Calculated properties

Q: What does PBEsol + Kubo-Greenwood give for randomly located gold vacancy defects (V_Au) in AuAl [#11] (6.0 per 100 lattice sites, or 12% of the Au sites, atoms at rest, averaged over directions) (remark: not checked against measurements; the perfect host distorts too; a cell changed shape, which a film might not allow)?
A: The ρ_res is 37.0 micro-ohm cm and the residual resistivity per unit defect concentration is 6.2 μΩ cm per % of sites.

Q: What does LDA + Kubo-Greenwood on PBEsol geometries give for randomly placed Hf vacancies in HfSi2 [Cmcm] (5.9 per 100 lattice sites, or 18% of the Hf sites, atoms at rest, averaged over directions) (remark: not checked against measurements)?
A: The ρ_res is 131 micro-ohm cm and the residual resistivity per unit defect concentration is 22 μΩ cm per % of sites.

Q: What does PBEsol + Kubo-Greenwood give for anti-site disordering in TiSi2 (titanium disilicide) [#63] (long-range order parameter 0.75, where 1 is ordered and 0 random, atoms at rest, averaged over directions) (remark: not checked against measurements)?
A: The ρ_res is 172 micro-ohm cm.

Q: What does r2SCAN + Kubo-Greenwood on PBEsol geometries give for randomly distributed O interstitials in NbSi2 (niobium disilicide) [#180] (12.2 per 100 lattice sites, atoms at rest, averaged over directions) (remark: not checked against measurements)?
A: The ρ_res is 296 micro-ohm cm and the residual resistivity per unit defect concentration is 24 μΩ cm per % of sites.